r2SCAN gives TlLa(CO3)2 (C2/c) an electron effective mass at 4° from the normal to the bc plane of 2.8 m₀, an electron effective mass along b of 3.1 m₀ and an electron effective mass m_e* at 4° from c of 13 m₀.
r2SCAN+rVV10 gives the thallium barium thorium sulfide Tl2BaThS4 (P2/m) an effective electron mass at 5° to the [101] direction of 0.62 m₀, an electron effective mass along b of 0.88 m₀ and an effective electron mass at 4° to the [10−1] direction of 9.9 m₀.
r2SCAN+U predicts that the magnesium nickel oxide Mg2NiO3 (C2/m) has an electron effective mass along b of 4.0 m₀, an electron effective mass along a of 4.2 m₀ and an electron effective mass perpendicular to the ab plane of 18 m₀.
r2SCAN+U predicts that AcCrGeO6 (P-31c) has an electron effective mass in the ab plane of 6.2 m₀ and an electron effective mass along the c axis of 2.4 m₀.
r2SCAN+rVV10 gives C14H14N12O6Zn (P-1) an effective electron mass along a direction 2° from [010] of 19 m₀.
r2SCAN+rVV10 predicts that C14H14N2O4S (P-1) has an effective electron mass at 23° to the [110] direction of 24 m₀.
r2SCAN+rVV10 gives C12H32CuLi2O18 (P1) an effective electron mass at 4° to the [1−10] direction of 5.5 m₀ and an effective electron mass at 13° to the [110] direction of 50 m₀.
r2SCAN predicts that the barium neptunium oxide Ba2Np2O7 (Imma) has an electron effective mass along a of 1.6 m₀, an electron effective mass along b of 6.9 m₀ and an electron effective mass along the c axis of 10 m₀.
r2SCAN+U predicts that the copper cadmium chromium oxide CuCdCr4O8 (I-4m2) has an electron effective mass in the ab plane of 23 m₀ and an electron effective mass along the c axis of 21 m₀.
r2SCAN predicts that Cs2Pt(CN)4Cl2 (C2/c) has an electron effective mass along b of 3.1 m₀, an electron effective mass at 6° from the normal to the bc plane of 4.3 m₀ and an electron effective mass m_e* at 6° from c of 6.2 m₀.
r2SCAN gives Ba3(BO3)2 (barium orthoborate) (C2/m) an effective electron mass at 21° to the ab-plane normal of 0.51 m₀, an electron effective mass along b of 0.67 m₀ and an effective electron mass at 5° to the [10−1] direction of 0.96 m₀.
r2SCAN predicts that CuAu2PS4 (P1) has an electron effective mass m_e* at 14° from c of 0.30 m₀, an effective electron mass at 6° to the [111] direction of 0.35 m₀ and an effective electron mass at 9° to the [1−10] direction of 0.86 m₀.
r2SCAN+rVV10 predicts that C26H36Cd2N2Se6 (P-1) has an electron effective mass along a direction 15° from [100] of 1.6 m₀, an effective electron mass along a direction 11° from [010] of 5.9 m₀ and an effective electron mass at 11° to the ab-plane normal of 12 m₀.
r2SCAN+rVV10 predicts that dimer-phase cesium antimony iodide has an electron effective mass in the ab plane of 0.27 m₀ and an electron effective mass along the c axis of 1.1 m₀.
r2SCAN+rVV10 predicts that LiRaSb (P63/mmc) has an electron effective mass in the ab plane of 0.35 m₀ and an electron effective mass along the c axis of 0.28 m₀.
r2SCAN gives the magnesium aluminum antimonide Mg3AlSb3 (Pnma) an electron effective mass along a of 0.30 m₀, an electron effective mass along b of 0.42 m₀ and an electron effective mass along the c axis of 0.66 m₀.
r2SCAN predicts that TaNb2O7F (Cmmm) has an electron effective mass along the c axis of 0.30 m₀, an electron effective mass along a of 1.1 m₀ and an electron effective mass along b of 3.4 m₀.
r2SCAN+rVV10 gives the cesium potassium silver oxide CsK2AgO (P4/mmm) an electron effective mass in the ab plane of 0.60 m₀ and an electron effective mass along the c axis of 0.28 m₀.
r2SCAN+rVV10 gives RbBCl4 (P-42_1c) an electron effective mass in the ab plane of 0.93 m₀ and an electron effective mass along the c axis of 0.75 m₀.
r2SCAN+U gives Mo2(PO4)3 (P-1) an effective electron mass at 18° to the [1−10] direction of 13 m₀, an electron effective mass m_e* at 20° from c of 27 m₀ and an effective electron mass at 14° to the [11−1] direction of 35 m₀.
r2SCAN+rVV10 gives SnS (P212121) an electron effective mass along b of 0.33 m₀, an electron effective mass along the c axis of 0.42 m₀ and an electron effective mass along a of 0.67 m₀. When SnS (Pnma) is measured, the electron mass is 0.45 m_e (density-of-states, approximate).
r2SCAN gives the barium palladium scandium selenide BaPdSc2Se4 (Cmcm) an electron effective mass along a of 0.52 m₀, an electron effective mass along b of 2.2 m₀ and an electron effective mass along the c axis of 2.9 m₀.
r2SCAN+rVV10 predicts that TlPb2BrCl4 (C2/m) has an electron effective mass along b of 0.41 m₀, an effective electron mass at 15° to the [10−1] direction of 0.48 m₀ and an effective electron mass at 18° to the [101] direction of 0.79 m₀.
r2SCAN+rVV10 gives C10H8MnO6 (C2/c) an electron effective mass at 4° from the normal to the bc plane of 3.4 m₀, an electron effective mass m_e* at 4° from c of 13 m₀ and an electron effective mass along b of 25 m₀.